Calculations on Sb in place of one Al atom 1.1 Å below the Al-terminated Al3Ta(110) surface (Sb relaxes off the site) with BEEF-vdW on rescaled rev-vdW-DF2 geometries (remark: the same calculation in rev-vdW-DF2 missed its lab check on pure metals) yield a substitution energy of Sb for Al (Sb referenced to gas-phase SbH3 minus 3/2 H2, Al to solid Al) of -0.44 eV and a seg. energy (ref. like site at depth 4.0 Å, negative favors this site) of -1.12 eV. With rev-vdW-DF2, we obtain for Ti in place of one Si atom 4.4 Å below the Si-terminated C54-TiSi2(111) surface (axes a < b < c) (remark: this method missed its lab check on pure metals; the clean surface is partly reconstructed) a substitution energy E_sub (Ti on the Si site, elemental solid reference states) of 0.78 eV. With BEEF-vdW on rescaled rev-vdW-DF2 geometries, we obtain for Sb_Si in WSi2(112) (tetragonal phase, Si termination, depth 2.5 Å) (remark: the same calculation in rev-vdW-DF2 missed its lab check on pure metals; metastable, as a structure with a displaced host atom lies lower) a substitution energy of Sb for Si (Sb referenced to gas-phase SbH3 minus 3/2 H2, Si to solid Si) of 1.03 eV and a seg. energy (ref. like site at depth 4.4 Å, negative favors this site) of 0.24 eV. Calculations on Zn in place of one Ir atom in the top plane of the stepped Ir(211) surface with BEEF-vdW on rescaled rev-vdW-DF2 geometries (remark: the same calculation in rev-vdW-DF2 missed its lab check on pure metals) yield a substitution energy E_sub (Zn on the Ir site, elemental solid reference states) of -1.29 eV and a seg. energy (ref. like site at depth 4.6 Å, negative favors this site) of -1.37 eV. Calculations on Pt-substituted Al3Ti(110) (Al-terminated, one Al → Pt, site depth 5.4 Å) with BEEF-vdW on rescaled rev-vdW-DF2 geometries (remark: the same calculation in rev-vdW-DF2 missed its lab check on pure metals) yield a substitution energy E_sub (Pt on the Al site, elemental solid reference states) of -0.70 eV. Calculations on Br substituting for one Al atom at a depth of 2.2 Å in Al/Rh-terminated RhAl(110) with RPBE on rescaled rev-vdW-DF2 geometries (remark: the same calculation in rev-vdW-DF2 missed its lab check on pure metals) yield an incorporation energy of Br in place of Al (Br supplied by gaseous HBr minus ½ H2, displaced atom going to crystalline Al) of 5.90 eV and a seg. energy (ref. like site at depth 4.3 Å, negative favors this site) of -0.50 eV. With BEEF-vdW on rescaled rev-vdW-DF2 geometries, we obtain for a single boron solute atom on a substitutional site 4.6 Å below the (111) surface of platinum (B shifts off the site during geometry optimization) (remark: the same calculation in rev-vdW-DF2 missed its lab check on pure metals) a substitution energy of B for Pt (B referenced to gas-phase BH3 minus 3/2 H2, Pt to solid Pt) of -0.90 eV. Calculations on I in place of one Rh atom 2.2 Å below the stepped Rh(211) surface with BEEF-vdW on rescaled rev-vdW-DF2 geometries (remark: the same calculation in rev-vdW-DF2 missed its lab check on pure metals; metastable, as a structure with a displaced host atom lies over 1 eV lower) yield an incorporation energy of I in place of Rh (I supplied by gaseous HI minus ½ H2, displaced atom going to crystalline Rh) of 1.99 eV and a seg. energy (ref. like site at depth 4.5 Å, negative favors this site) of -0.37 eV. With RPBE on rescaled rev-vdW-DF2 geometries, we obtain for a single ruthenium solute atom on a substitutional site 0.7 Å below the (111) surface of molybdenum (remark: the same calculation in rev-vdW-DF2 missed its lab check on pure metals) a substitution energy E_sub (Ru on the Mo site, elemental solid reference states) of 0.04 eV and a seg. energy (ref. like site at depth 5.2 Å, negative favors this site) of -0.51 eV. With RPBE on rescaled rev-vdW-DF2 geometries, we obtain for a single aluminum solute atom on a substitutional site 1.8 Å below the (100) surface of copper (remark: the same calculation in rev-vdW-DF2 missed its lab check on pure metals) a substitution energy E_sub (Al on the Cu site, elemental solid reference states) of -0.64 eV and a seg. energy (ref. like site at depth 5.4 Å, negative favors this site) of 0.06 eV. With BEEF-vdW on rescaled rev-vdW-DF2 geometries, we obtain for a single phosphorus solute atom on a substitutional site 4.6 Å below the (10-10) surface of ruthenium (remark: the same calculation in rev-vdW-DF2 missed its lab check on pure metals) a substitution energy of P for Ru (P referenced to gas-phase PH3 minus 3/2 H2, Ru to solid Ru) of 0.40 eV. With BEEF-vdW on rescaled rev-vdW-DF2 geometries, we obtain for Mo in place of one Co atom 0.2 Å below the Al/Co-terminated CoAl(110) surface (remark: the same calculation in rev-vdW-DF2 missed its lab check on pure metals) a substitution energy of Mo for Co relative to solid Mo and ferromagnetic bulk Co of 1.56 eV and a seg. energy (ref. like site at depth 4.1 Å, negative favors this site) of -0.71 eV. With rev-vdW-DF2, we obtain for Mo-substituted NiSi2(111) (Si-terminated, one Si → Mo, site depth 1.4 Å) (remark: this method missed its lab check on pure metals) a substitution energy E_sub (Mo on the Si site, elemental solid reference states) of 1.30 eV and a seg. energy (ref. like site at depth 4.6 Å, negative favors this site) of 0.46 eV. With RPBE on rescaled rev-vdW-DF2 geometries, we obtain for one arsenic atom incorporated in delta-phase Ni2Si at the nickel lattice site 4.4 Å below the (100) surface terminated by nickel (axes chosen so that b < a < c) (remark: the same calculation in rev-vdW-DF2 missed its lab check on pure metals; the clean slab may be magnetic) a substitution energy ΔE_sub (As source: AsH3 gas minus 3/2 H2, Ni sink: bulk ferromagnetic Ni) of 2.29 eV. Calculations on B-substituted ScSi(010) (Sc-terminated, one Sc → B, site depth 2.6 Å) (axes c < a < b, B relaxes off the site) with BEEF-vdW on rescaled rev-vdW-DF2 geometries (remark: the same calculation in rev-vdW-DF2 missed its lab check on pure metals; metastable, as a structure with a displaced host atom lies over 1 eV lower) yield a substitution energy of B for Sc (B referenced to gas-phase BH3 minus 3/2 H2, Sc to solid Sc) of 3.33 eV. Calculations on P substituting for one Ni atom at a depth of 4.0 Å in Ni/Si-terminated NiSi(111) (axes chosen so that b < a < c) with BEEF-vdW on rescaled rev-vdW-DF2 geometries (remark: the same calculation in rev-vdW-DF2 missed its lab check on pure metals) yield a substitution energy ΔE_sub (P source: PH3 gas minus 3/2 H2, Ni sink: bulk ferromagnetic Ni) of 2.38 eV. Calculations on a single As-for-Ti substitution 1.3 Å under the Al-terminated (110) face of γ-phase TiAl (Miller indices refer to the four-atom cell) with rev-vdW-DF2 (remark: this method missed its lab check on pure metals) yield a substitution energy of As for Ti (As referenced to gas-phase AsH3 minus 3/2 H2, Ti to solid Ti) of -1.25 eV and a seg. energy (ref. like site at depth 4.2 Å, negative favors this site) of -0.49 eV. With r2SCAN+rVV10 on rescaled rev-vdW-DF2 geometries, we obtain for C in place of one Ir atom 0.6 Å below the Si-terminated IrSi(011) surface (axes b < a < c, C relaxes off the site) (remark: the same calculation in rev-vdW-DF2 missed its lab check on pure metals) a ΔE_sub for C replacing Ir, with μ(C) = E(CH4, gas) − 2 E(H2, gas) and μ(Ir) = E(solid Ir) per atom of 4.28 eV. With RPBE on r2SCAN geometries, we obtain for substitutional Ir on the W site in amorphous Ni55W45 (site-averaged) (remark: not checked against measurements; a learned potential made the glass; only 1 site gave a value) a substitution energy relative to bulk Ir and bulk W of -0.28 eV. With rev-vdW-DF2, we obtain for Sn-substituted NbSi2(10-12) (Si-terminated, one Si → Sn, site depth 0.4 Å) (remark: this method missed its lab check on pure metals) a substitution energy referenced to solid α-Sn and solid Si of -0.24 eV and a seg. energy (ref. like site at depth 4.1 Å, negative favors this site) of -1.70 eV. With r2SCAN+rVV10 on rescaled rev-vdW-DF2 geometries, we obtain for B substituting for one Al atom at a depth of 4.2 Å in Al/Ru-terminated RuAl(110) (remark: the same calculation in rev-vdW-DF2 missed its lab check on pure metals; the slab may have a lower magnetic state) a substitution energy of B for Al (B referenced to gas-phase BH3 minus 3/2 H2, Al to solid Al) of 1.16 eV. With rev-vdW-DF2, we obtain for P-doped ferromagnetic Ni(100) (one Ni site substituted, 3.4 Å below the surface) (remark: this method missed its lab check on pure metals) a substitution energy ΔE_sub (P source: PH3 gas minus 3/2 H2, Ni sink: bulk ferromagnetic Ni) of -1.29 eV and a seg. energy (ref. like site at depth 5.2 Å, negative favors this site) of 0.02 eV. Calculations on a single oxygen solute atom on a substitutional site 1.5 Å below the (100) surface of tungsten (O shifts off the site during geometry optimization) with BEEF-vdW on rescaled rev-vdW-DF2 geometries (remark: the same calculation in rev-vdW-DF2 missed its lab check on pure metals; metastable, as a structure with a displaced host atom lies over 1 eV lower) yield an O_W defect formation energy with chemical potentials from gas-phase H2O minus H2 for O and the elemental solid for W of 0.98 eV and a seg. energy (ref. like site at depth 4.6 Å, negative favors this site) of -2.70 eV. Calculations on substitutional Ag (Ru site, 4.2 Å deep) in Ru/Si-terminated RuSi(110) (CsCl prototype) with rev-vdW-DF2 (remark: this method missed its lab check on pure metals; run without spin, though it may be magnetic) yield a substitution energy E_sub (Ag on the Ru site, elemental solid reference states) of 3.02 eV. Calculations on O-doped ferromagnetic Co(0001) (one Co site substituted, 4.0 Å below the surface) (O shifts off the site during geometry optimization) with RPBE on rescaled rev-vdW-DF2 geometries (remark: the same calculation in rev-vdW-DF2 missed its lab check on pure metals) yield a substitution energy E_sub with μ_O = E(H2O) − E(H2) in the gas phase and μ_Co from FM bulk Co of 3.37 eV. Calculations on B in place of one Si atom in the top plane of the Si-terminated tetragonal MoSi2(112) surface (B relaxes off the site) with rev-vdW-DF2 (remark: this method missed its lab check on pure metals) yield a substitution energy of B for Si (B referenced to gas-phase BH3 minus 3/2 H2, Si to solid Si) of -0.46 eV and a seg. energy (ref. like site at depth 4.4 Å, negative favors this site) of -1.16 eV. Calculations on substitutional Ti at a top-layer Si site of the Si-terminated TaSi2(10-12) surface with rev-vdW-DF2 (remark: this method missed its lab check on pure metals) yield a substitution energy E_sub (Ti on the Si site, elemental solid reference states) of 1.19 eV and a seg. energy (ref. like site at depth 4.2 Å, negative favors this site) of 0.27 eV. With RPBE on rescaled rev-vdW-DF2 geometries, we obtain for one niobium atom incorporated on the scandium sublattice of Al3Sc at 0.2 Å below the Al/Sc-terminated (111) face (remark: the same calculation in rev-vdW-DF2 missed its lab check on pure metals; run without spin, though it may be magnetic) a substitution energy E_sub (Nb on the Sc site, elemental solid reference states) of 0.17 eV and a seg. energy (ref. like site at depth 4.9 Å, negative favors this site) of -0.30 eV. With r2SCAN+rVV10 on rescaled rev-vdW-DF2 geometries, we obtain for O substituting for one Al atom at a depth of 2.1 Å in Al/Ni-terminated NiAl(110) (O shifts off the site during geometry optimization) (remark: the same calculation in rev-vdW-DF2 missed its lab check on pure metals; metastable, as the impurity lies over 1 eV lower away from the site) an O_Al defect formation energy with chemical potentials from gas-phase H2O minus H2 for O and the elemental solid for Al of 3.68 eV and a seg. energy (ref. like site at depth 4.2 Å, negative favors this site) of -0.08 eV. With r2SCAN+rVV10 on rescaled rev-vdW-DF2 geometries, we obtain for Mo_Al in CuAl2(001) (θ phase, Al termination, depth 4.7 Å) (remark: the same calculation in rev-vdW-DF2 missed its lab check on pure metals) a substitution energy E_sub (Mo on the Al site, elemental solid reference states) of 0.63 eV. With r2SCAN+rVV10 on rescaled rev-vdW-DF2 geometries, we obtain for Ag-substituted CoSi2(111) (Si-terminated, one Si → Ag, site depth 1.5 Å) (Ag shifts off the site during geometry optimization) (remark: the same calculation in rev-vdW-DF2 missed its lab check on pure metals; the thin clean slab is slightly more stable with its upper planes slid) a substitution energy E_sub (Ag on the Si site, elemental solid reference states) of 1.66 eV and a seg. energy (ref. like site at depth 6.1 Å, negative favors this site) of -0.89 eV. Calculations on Cu in place of one Si atom 0.6 Å below the Co/Si-terminated CoSi(100) surface with rev-vdW-DF2 (remark: this method missed its lab check on pure metals; the clean slab may be magnetic) yield a substitution energy E_sub (Cu on the Si site, elemental solid reference states) of 1.58 eV.